orthorhombic Hf2TiSiO8 (Cmm2, no. 35), -2% isotropic strain within the (001) plane / LDA / directionally averaged hole effective mass (harmonic mean): 2.066 m_e
monoclinic C2H8N4O3 (P2_1/c, no. 14) / HSE06+D3(BJ) (remark: doubtful) / directionally averaged hole effective mass (harmonic mean): 6.902 m_e
rhombohedral VSiC2 (R3m, no. 160) / r2SCAN / heat of formation: -0.04 eV/atom
Ta4Ni (I4/m) / MACE-MPA-0 (machine-learned potential) / minimum optical phonon frequency ω_min at the Γ point (imaginary modes negative): 80.43 cm-1